First-principles data

mullite-type Al4Bi2O9, O_{i} by r²SCAN with HSE06 band edges (remark: further charges may be stable) => transition level above valence band (-1/-2) 1.85 eV, transition level below conduction band (-1/-2) 2.25 eV
rhombohedral PtBaF6 (R-3m, No. 166), (10-10)-oriented surface, top layer F, then 2 F and BaPt, from the bulk band edges by r²SCAN => electron affinity 5.01 eV
tetragonal perovskite TiBaO3, Fe_{Ti} by r²SCAN with HSE06 band edges (remark: further charges may be stable; By its imaginary polar vibration the perfect crystal would distort at 0 K, and these numbers are for the undistorted form) => transition level above valence band (+1/-1) 1.13 eV, transition level below conduction band (+1/-1) 2.18 eV, transition level above valence band (-1/-2) 2.76 eV, transition level below conduction band (-1/-2) 0.55 eV
wurtzite GaN (P63mc), Ge on Ga's site, in the growth that favours it most by r²SCAN with HSE06 band edges (remark: further charges may be stable) => formation energy with Fermi level at valence band top (charge +1) -1.39 eV, formation energy with Fermi level at valence band top (charge 0) 1.78 eV
Ba2La2NiTe2O12 (R-3), (10-17) surface, ending in half a plane of O over O by r²SCAN+U => filled surface states above valence top 0.48 eV, empty surface states below conduction bottom 0.67 eV, tensile surface stress averaged over directions 1.2 N/m
LaLuO3 (Pnma), O vacancy, site 4c at 0.45 0.25 0.62, in the growth that favours it most by r²SCAN with HSE06 band edges (remark: further charges may be stable) => formation energy with Fermi level in mid gap -0.14 eV
rhombohedral Ba3P2O8 (R-3m, No. 166), O_{i} by r²SCAN with HSE06 band edges => unpaired electrons (charge +2) 0.00, unpaired electrons (charge +1) 1, unpaired electrons (charge 0) 0.00, unpaired electrons (charge -1) 1, unpaired electrons (charge -2) 0.00
HfO2 (Pca21), Sc on Hf's site next to Sc on Hf's site by r²SCAN (remark: the host may rearrange around Sc_Hf–Sc_Hf(+1); the host may rearrange around Sc_Hf(+1)) => binding energy (positive if they attract) (Sc_Hf(0) + Sc_Hf(+1) → Sc_Hf–Sc_Hf(+1)) 0.63 eV
orthorhombic Te2SeO7 (Pmn21, No. 31), F_{O}, site 2a at 0 0.1 0.13, in equilibrium with the phases into which the crystal would decompose by r²SCAN+rVV10 with HSE06 band edges => formation energy with Fermi level at valence band top (charge +1) -0.62 eV, formation energy with Fermi level at valence band top (charge -1) 2.40 eV
triclinic BaAs2F12 (P1, No. 1), (001)-oriented surface, top layer F, then F and F, from the bulk band edges by r²SCAN+rVV10 => ionization energy 11.25 eV
double perovskite IrNd2NaO6, (001)-oriented surface, top layer NdO, then NdO, from the bulk band edges by HSE (remark: 4f levels left out) => ionization energy 4.28 eV
orthorhombic ScY3O6 (Cmc21, No. 36), Ni_{Sc} by r²SCAN with HSE06 band edges => zero phonon line (hole capture at charge -2) 3.35 eV, relaxation energy (hole capture at charge -2) 1.15 eV, mean phonon energy (hole capture at charge -2) 60 meV, lower bound on the Huang Rhys factor (hole capture at charge -2) 19.1, classical barrier to nonradiative capture (hole capture at charge -2) 1.06 eV, emission peak if radiative (hole capture at charge -2) 2.21 eV